Formula, Case, Theory, Remark, Result
N adsorbed on Ir(111), "1.7 × 10¹⁴ N atoms/cm², lowest-energy position", rev-vdW-DF2, -, "vibrational wavenumber of N in the frozen host (lowest of its three modes) 464 cm-1; middle of the three vibrational frequencies of N (host atoms fixed) 466 cm-1; N local vibrational mode (LVM) frequency, highest of three, host frozen 541 cm-1"
N absorbed interstitially just under the (110) surface of Rh, "1.6 N nm⁻², minimum-energy site for 2.15 Å ≤ depth ≤ 4.3 Å", rev-vdW-DF2, -, "vibrational wavenumber of N in the frozen host (lowest of its three modes) 473 cm-1; middle of the three vibrational frequencies of N (host atoms fixed) 496 cm-1; N local vibrational mode (LVM) frequency, highest of three, host frozen 499 cm-1"
N adsorbed on W(110), "1.8 × 10¹⁴ N atoms/cm², lowest-energy position", rev-vdW-DF2, -, "vibrational wavenumber of N in the frozen host (lowest of its three modes) 268 cm-1; middle of the three vibrational frequencies of N (host atoms fixed) 483 cm-1; N local vibrational mode (LVM) frequency, highest of three, host frozen 573 cm-1"
the transition state for diffusion of N into the Al-terminated RuAl(100) surface, "the most weakly bound atom of an adsorbed layer of 9.8 N atoms/nm² (7 per cell), with the others left on the surface, between its most stable site up to 2.15 Å deep and that 2.15 to 4.3 Å deep", rev-vdW-DF2, the saddle leads to a state with another adatom moved, smaller of the two nitrogen normal-mode frequencies transverse to the reaction path with the host immobilized 422 cm-1; vibrational wavenumber of N in the frozen host (upper of two modes normal to the path) 833 cm-1